Formula & Space group & Case & Functional & Remark & Result \\
\hline
regular As-As bond with added 2 H near the interface of Al$_{2}$O$_{3}$ on As-terminated In$_{0.5}$Ga$_{0.5}$As(001) & - & 1.2 Å inside In$_{0.5}$Ga$_{0.5}$As from interface 2, where its bottom As-terminated (001) surface meets Al$_{2}$O$_{3}$ & TASK & one site in one model; shallow levels aren't counted & stable charge across the gap of In0.5Ga0.5As 0.00 e \\
amorphous multicomponent oxide with In, Ga and Zn cations in a mole ratio of 1:3:6 & - & H atom (of a hydroxyl; nearest O at 0.997 and 1.64 Å; its O has Zn at 2.01 Å (which has 4 O), Zn at 2.01 Å (4 O), Ga at 2.03 Å (5 O)) at interstitial H (charge +1; as a hydroxyl; nearest metals Zn at 2.3 Å, Zn at 2.4 Å, Ga at 2.5 Å, Zn at 2.6 Å and Ga at 2.7 Å) & r²SCAN & such values missed their lab check, which had only other elements; a learned potential made the glass & quadrupole coupling C_Q of ²H 0.197 MHz; field-gradient asymmetry η 0.05 \\
NbSi$_{2}$ & #180 & Ni diffusion via vacancies, substitutional on the Nb site, paired with V_Nb & optB86b-vdW on r2SCAN geometries & the same calculation in r2SCAN missed its lab check; an upper bound & activation energy of diffusion at a fixed vacancy concentration 4.23 eV \\
amorphous In-Zn mixed oxide with a molar In-to-Zn ratio of 2:1 & - & In atom (bonded to 6 O; 2.71 Å from the defect) at interstitial H (charge -1; as a hydroxyl; nearest metals Zn at 2.4 Å, Zn at 2.6 Å, In at 2.7 Å, In at 2.8 Å and In at 2.8 Å) & HSE06 on r2SCAN geometries & such values missed their lab check, which had only other elements; a learned potential made the glass; it may ionize in a larger cell; metals trap two of the electrons, and in HSE06 such forms are almost never as stable as charge +1 & quadrupole coupling C_Q of ¹¹⁵In 177 MHz \\
Al(C2H5)3 adsorbed on Al-terminated RuAl(100) precovered with 2.5 Me-amd per nm² & - & 1.61 nm² cell, Me-amd: N,N'-dimethylacetamidinate & rev-vdW-DF2 & a rough estimate, and no saddle; the path's top lies elsewhere & energy to press the molecule through the layer, relative to the gas 0.25 eV \\
wz-GaN:Zn,Si with 8.33% Zn and 8.33% Si as percentages of all cation sites & - & (0001) film, biaxial strain ε = +2%, one Ga$_{40}$Zn$_{4}$Si$_{4}$N$_{48}$ quasirandom cell, lowest-lying unconstrained +P to −P path found, 48 f.u. & r2SCAN+rVV10 & not checked against measurements & switching barrier 99.6 meV per formula unit \\
4H-SiC & P63mc & As on Si's site next to Mg on Si's site, 4H polytype, charge 0, spin 1/2, on the quasi-cubic site of Si and the quasi-cubic site of Si, about C1 symmetry, nucleus: Mg with 4 C at 2.06 to 2.17 Å, part of the defect, 2.17 Å from the atom with the most spin & r2SCAN on HSE06 geometries & - & quadrupole coupling eQVzz/h of ²⁵Mg 15.0 MHz; net spin on the atom (in its Voronoi cell) 0.052 electrons \\
bare β-Ga$_{2}$O$_{3}$(010) & - & ordered monolayer of the sulfonic acid C10H5F17O3S (R-SO3H → RSO3* + H*, R = 1H,1H,2H,2H-perfluorodecyl, H* on a surface anion), 1.46 molecules/nm², 1 per cell & optB88-vdW on rev-vdW-DF2 geometries & not checked against measurements; the uncoated surface has a lower, rebuilt form & reaction energy per molecule (from the uncoated surface and the gas, negative if favourable) -4.57 eV \\
low quartz (SiO$_{2}$) & - & Si-site Ga adjacent to Si-site As (Ga$_\text{Si}$–As$_\text{Si}$), charge +1, spin 1/2, about C1 symmetry, nucleus: Ga with 4 O at 1.75 to 1.94 Å, part of the defect, 1.94 Å from the atom with the most spin & DD-PBE0 on HSE06 geometries & HSE06, which gave the structure, may spread the hole too far; the isotropic part lacks core polarization & isotropic ⁶⁹Ga hyperfine coupling a -57.7 MHz; axial ⁶⁹Ga hyperfine coupling b (A∥ = a + 2b) -1.26 MHz \\
interstitial O defect in the near-interface region of an amorphous HfO$_{2}$/monolayer MoS$_{2}$ stack & - & 5.5 Å into the amorphous HfO2 from interface 1, bonded to 1 Hf + 1 O at charge +1, bonded to 3 Hf at charge -2, Fermi level at the VBM of monolayer MoS2, against O2 molecules & r2SCAN+rVV10 & one site in one model; not checked against measurements & formation energy (charge +1) 1.03 eV; formation energy (charge 0) 0.79 eV \\
amorphous Ga-Zn mixed oxide with a molar Ga-to-Zn ratio of 1:5 & - & O atom (bonded to 4 Zn; 2.97 Å from the defect) at an O vacancy (charge +2; the missing O was bonded to 5 Zn; nearest metals Zn at 2.3 Å, Zn at 2.3 Å, Zn at 2.4 Å, Zn at 2.6 Å and Zn at 2.7 Å) & LAK on r2SCAN geometries & such values missed their lab check; a learned potential made the glass; includes a lasting rearrangement of the glass & quadrupole coupling C_Q of ¹⁷O 2.73 MHz \\
monoclinic HfO$_{2}$ & #14 & Hf-site Ta adjacent to O-site N (Ta$_\text{Hf}$–N$_\text{O}$), 3-fold Hf-coordinated O site, mean distance 2.08 Å, total magnetic moment 0 μB for q = +2 and 1 μB for q = +1 & HSE06 & one charge is never the lowest (negative U); a lower electronic state was found; the host also self-traps holes; such energies were too low in their lab check & vertical photoionization energy (hole release from charge +2) 5.18 eV \\
cubic Y$_{2}$O$_{3}$ & #206 & Y-site Ge adjacent to Y-site Ca (Ge$_\text{Y}$–Ca$_\text{Y}$), charge 0, on the Y site with 6 O at 2.25 to 2.33 Å, atom: O with 1 Ge at 1.80 Å, 2 Y at 2.48 Å and 1 Ca at 2.62 Å, 1.8 Å from the defect & PBEsol ΔSCF on r2SCAN geometries & such values missed their lab check & core-level O 1s binding-energy shift (relative to the perfect crystal) 0.76 eV \\
YAG (Y3Al5O12) & Ia-3d & Se on O's site, in the growth that favours it most, with chemical potentials relative to the elements of 0 eV for Se and -3.04 eV for O & r2SCAN with HSE06 band edges & the defect may not keep this charge in a larger cell; not checked against measurements & formation energy with Fermi level at valence band top (charge -1) 10.42 eV \\
amorphous Ga-Zn oxide (Ga:Zn = 1:1) & - & O atom (bonded to 3 Ga; 3.60 Å from the defect) at interstitial H (charge -1; as H on metal; nearest metals Zn at 1.6 Å, Zn at 2.0 Å, Zn at 3.2 Å, Ga at 3.2 Å and Zn at 3.5 Å) & r²SCAN & not checked against measurements; a learned potential made the glass; usually not the lowest form at this charge; without the cell's charged background, about 0.2 eV higher per unit of positive charge; with the core hole its sign may differ & initial-state O 1s binding-energy shift (relative to its element's mean in the defect-free film) 0.75 eV; initial-state O 1s binding-energy shift (relative to the same atom without the defect) 0.10 eV \\
diamond cubic Si & Fd-3m & Pt on Si's site next to Sb on Si's site, net spin 0 μB at charge +1 and 1 μB at charge 0 & DD-r2SCAN & such values missed their lab check & vertical emission energy if radiative (electron capture at charge +1) 0.49 eV; vertical photoionization energy (electron release from charge 0) 0.75 eV; vertical emission energy if radiative (hole capture at charge 0) 0.40 eV; vertical photoionization energy (hole release from charge +1) 0.66 eV \\
Pd ad-cluster of 5 atoms on Ir(111) & - & lowest-energy 3D or upright configuration & r2SCAN+rVV10 & - & shortest Pd-Pd distance within the cluster 2.62 Å; shortest distance to a surface Ir atom 2.57 Å; net Bader charge on the cluster 0.04 e; net Hirshfeld spin moment on the cluster 0.0 μB; adhesion energy against the free cluster frozen in this shape (positive if bound) 10.95 eV \\
NH$_{3}$(ads) → NH$_{2}$(ads) + H(ads) on acetylacetonate-covered Mo(110) (2.3 ligands/nm²) & - & 1.75 nm² cell, acac: acetylacetonate & optB88-vdW//rev-vdW-DF2 & the same calculation in rev-vdW-DF2 missed its lab check on clean surfaces' barriers; the layer has a lower arrangement that the search missed; any barrier to entering the layer is left out & energy of the transition state relative to the gas-phase reactant -0.06 eV \\
rock-salt AlN co-doped with 12.5 at.% Zn and 12.5 at.% Sn (cation basis) & - & relaxed lattice parameters and positions (zero stress), one Al$_{36}$Zn$_{6}$Sn$_{6}$N$_{48}$ SQS, no configurational averaging & r2SCAN+rVV10 & this method missed its lab check & energy relative to the wurtzite phase 397.6 meV per formula unit \\
Int2 (Si(OH)$_{2}$F-OSiH$_{3}$ + H$_{3}$PO$_{4}$, Si–O cleavage, SiO$_{2}$ cluster model, aq.) & - & 2 further explicit waters, etchant at 1 mol/L, associative path; at this point: adduct & ωB97M-V/SMD//B3LYP-D4 & - & Si-O Wiberg bond order (bond to the leaving group) 0.38; intrinsic atomic orbital charge on the central Si 1.94 e; intrinsic atomic orbital charge on the leaving O -0.86 e \\
ordered In$_{0.25}$Al$_{0.75}$P & #215 & In-site Sc (Sc$_\text{In}$), chemically ordered alloy & r²SCAN & - & Bader charge of the Sc atom (defect charge 0) 1.73 e \\
the aqueous cleavage of the Si-Si bond of Si(SiH3)F2-SiH3 (a cluster model of silicon) by OH⁻ & - & 4 further explicit waters, etchant at 1 mol/L, an alternative to the lowest path found, associative path & LC-ωPBE-D3(BJ)/SMD//B3LYP-D4 & this method missed its lab check & Gibbs energy barrier at 25 °C (largest rise from the reactants or any minimum reached first) 56.1 kJ/mol \\
the third intermediate in the aqueous cleavage of the Si-O bond of Si(OH)F2-OSiH3 (a cluster model of SiO2) by F⁻ & - & 4 further explicit waters, etchant at 1 mol/L, associative path; at this point: adduct & B3LYP-D4/C-PCM & - & Si-O distance (bond to the leaving group) 1.813 Å \\
bare θ-TaN(0001), ending in Ta & - & surface Ta atom (bonded to 3 N, and to 2 C and O of the adsorbate; level with the adsorbate-free surface's top heavy atom; one of 2 alike) beside reacted hexafluoroacetylacetone (enol) (split into C5HF6O2 (on Ta) and H (on Ta)), coverage 1.12 per nm² & PBEsol ΔSCF on r2SCAN+rVV10 geometries & its lab check passed, but had no case like this; the surface is metastable, as it has a lower form; its calibration, in a metal, may not carry over; other products may be lower & core-level Ta 4f7/2 binding energy (from the Fermi level, calibrated to one measured line) 22.84 eV \\